When Ca8Bi4SO in Cmmm is calculated with PBEsol+D3(BJ), the CBM effective mass is 0.20 mₑ.
When Mg4Zn4TeSe7 in Pm is calculated with GGA-PBE, the CBM effective mass is 0.13 mₑ.
We ran PBE+D3(BJ) on ordered Sn0.5Si0.5O2 in P21 and found that its CBM effective mass is 0.60 mₑ.
When an ultrathin sheet of lead(IV) fluoride in I4/mmm (1-layer-thick film) is calculated with PBE+D3(BJ), the CBM effective mass is 1.04 mₑ.
We ran PBE+D3(BJ) on an ultrathin sheet of ordered AlSe0.5S0.5 in P63mc (3 ML) and found that its CBM effective mass is 0.49 mₑ.
We ran GGA-PBE on a sheet of InGa7Se5S3 and found that its CBM effective mass is 0.19 mₑ.
When In4TeSe2S in Pm is calculated with RPBE, the CBM effective mass is 0.10 mₑ.
When ordered Cd0.25Zn0.75O in Cm is calculated with GGA-PBE, the CBM effective mass is 0.11 mₑ.